{"compound": "Pt2Al3", "space_group": "P-3m1, No. 164", "system": "under -0.8% of biaxial strain in the (0001) plane", "method": "r²SCAN", "electronic DOS in a window of about ±0.4 eV centered on the Fermi energy [states/eV per atom]": 0.170}
{"compound": "HfTiN2BrCl", "space_group": "Pm, No. 6", "method": "r²SCAN+rVV10", "remark": "doubtful: it includes the strain energy of another functional's geometry", "ΔHf [eV/atom]": -1.98}
{"compound": "Ni3Sn2Bi2", "space_group": "C2/m", "system": "(001) surface, 5.2 Å film", "method": "GGA-PBEsol", "electron work function [eV]": 4.20}
{"compound": "Ti3W3Al2C4", "space_group": "P-3m1, No. 164", "system": "substitutional Ta on the Ti site (3-fold site), 1 in 12", "method": "r²SCAN", "electronic DOS in a window of about ±0.4 eV centered on the Fermi energy [states/eV per atom]": 0.339}
{"compound": "δ-Al3Ni2", "space_group": "P-3m1", "system": "(0001) surface, 19.6 Å film", "method": "PET-OMat-S (machine-learned potential)", "E_surf [J m-2]": 1.67}
{"compound": "(11-20)-oriented FeCoNi surface", "space_group": "P3m1, No. 156", "system": "6.1 Å film", "method": "GGA-PBEsol", "electronic DOS in a window of about ±0.2 eV centered on the Fermi energy [states/eV per atom]": 1.232, "spin polarisation near the Fermi level [%]": -70.33, "maximum local spin moment [μ_B]": 2.898}
{"compound": "(100)-oriented HfTiO4 surface", "space_group": "I-4m2, No. 119", "system": "7.8 Å film", "method": "GGA-PBEsol", "E_surf [J m-2]": 0.77}
{"compound": "(100)-oriented Sc3In2N5 surface", "space_group": "C2/m, No. 12", "system": "18.6 Å film", "method": "DFT-LDA", "remark": "doubtful: it includes the strain energy of another functional's geometry", "E_surf [J m-2]": 3.21}